H abstraction from CH<sub>3</sub>CH<sub>2</sub>OH* forming CH<sub>3</sub>CHOH* and H* on Ru(0001) functionalized with 2.5 acac per nm², 1.59 nm² cell, acac: acetylacetonate
functional: harmonic transition-state theory on rev-vdW-DF2
remark: this method missed its lab check on clean surfaces' barriers; any barrier to entering the layer is left out
log₁₀ of the reaction probability per gas-surface collision at 300 °C, without blocking by the layer: -4.5

the reaction CH3OH* → CH3* + OH* on Mo(110) precovered with 8.0 O per nm², 1.12 nm² cell
functional: harmonic transition-state theory on RPBE//rev-vdW-DF2
remark: any barrier to entering the layer is left out
log₁₀ of the reaction probability per gas-surface collision at 300 °C, without blocking by the layer: -10.7

the reaction Ir(C2H4)2(Cp)* → Ir(C2H4)(Cp)* + C2H4* on Ir(111) precovered with 7.4 O per nm², 1.61 nm² cell
functional: harmonic transition-state theory on r2SCAN+rVV10//rev-vdW-DF2
remark: the same calculation in rev-vdW-DF2 missed its lab check on clean surfaces' barriers; the barrier may be far too high, as the path may not begin at the reactant's lowest pose; any barrier to entering the layer is left out; DFT didn't follow the whole path; may be too fast, as any rise to the separated fragments isn't counted
log₁₀ of the reaction probability per gas-surface collision at 300 °C, without blocking by the layer: -1.6

(CH₃)₂NNH₂* dissociation to CH₃N(CH₂)NH₂* + H* on CO/Rh(111) with 9.9 CO species/nm², supercell area of 1.01 nm²
functional: harmonic transition-state theory on optB88-vdW//rev-vdW-DF2
remark: the same calculation in rev-vdW-DF2 missed its lab check on clean surfaces' barriers; the layer rearranges into a higher form than its reference, and a lower one may exist; any barrier to entering the layer is left out; may be too fast, as any rise to the separated fragments isn't counted
log₁₀ of the reaction probability per gas-surface collision at 300 °C, without blocking by the layer: 0.0

reaction Cu(P(CH3)3)(Cp)* → Cu(Cp)* + P(CH3)3* on Al-terminated θ-CuAl2(001) precovered with 2.7 CH3CH(CH2)CH3 per nm², surface cell area 1.83 nm²
functional: harmonic transition-state theory on rev-vdW-DF2
remark: this method missed its lab check on clean surfaces' barriers; the surface itself rearranges; the layer rearranges into a higher form than its reference, and a lower one may exist; the search may have missed a lower arrangement of the layer; may be too fast, as any rise to the separated fragments isn't counted
log₁₀ of the reaction probability per gas-surface collision at 300 °C, without blocking by the layer: 0.0

reaction MoO<sub>2</sub>Cl<sub>2</sub>* → MoO<sub>2</sub>Cl* + Cl* on Si-terminated Mo<sub>3</sub>Si(110) precovered with 7.4 CH<sub>3</sub> per nm², surface cell area 1.35 nm²
functional: harmonic transition-state theory on rev-vdW-DF2
remark: this method missed its lab check on clean surfaces' barriers; the layer has a lower arrangement that the search missed; the saddle has no imaginary mode on a rigid slab; the surface itself rearranges; the layer rearranges into a higher form than its reference, and a lower one may exist; may be too fast, as any rise to the separated fragments isn't counted
log₁₀ of the reaction probability per gas-surface collision at 300 °C, without blocking by the layer: -2.1

reaction Co(Me-amd)2* → Co(CH3NC(CH2)NCH3)(Me-amd)* + H* on Si-terminated CoSi2(111) precovered with 5.4 CH3 per nm², 1.49 nm² cell, Me-amd: N,N'-dimethylacetamidinate
functional: harmonic transition-state theory on r2SCAN+rVV10//rev-vdW-DF2
remark: the same calculation in rev-vdW-DF2 missed its lab check on clean surfaces' barriers; the surface itself rearranges; may be too fast, as any rise to the separated fragments isn't counted; may be bound too weakly, as this method favours another spin
log₁₀ of the reaction probability per gas-surface collision at 300 °C, without blocking by the layer: -1.5

surface Ni(PF<sub>3</sub>)<sub>4</sub> splitting into Ni(PF<sub>3</sub>)<sub>3</sub> and PF<sub>3</sub>, all adsorbed, on Al/Ni-terminated NiAl(110) precovered with 2.4 CH<sub>3</sub> per nm², surface cell area 1.64 nm²
functional: harmonic transition-state theory on RPBE//rev-vdW-DF2
remark: may be too fast, as any rise to the separated fragments isn't counted
log₁₀ of the reaction probability per gas-surface collision at 300 °C, without blocking by the layer: -19.7

reaction Si3H8* → SiH3SiH2* + SiH3* on Ru/Si-terminated CsCl-type RuSi(110) precovered with 7.2 Cl per nm², surface cell area 0.97 nm²
functional: harmonic transition-state theory on r2SCAN+rVV10//rev-vdW-DF2
remark: the same calculation in rev-vdW-DF2 missed its lab check on clean surfaces' barriers; the surface itself rearranges; the layer rearranges into a higher form than its reference, and a lower one may exist; any barrier to entering the layer is left out; only an estimate, as no saddle converged
log₁₀ of the reaction probability per gas-surface collision at 300 °C, without blocking by the layer: 0.0